First-principles data

1. GaSb, sheet: PBEsol (remark: doubtful) vacuum work function 5.06 eV
2. ordered WS1.5Se0.5 (#164): PBE+D3(BJ) atomic volume 18.0 Å³ per atom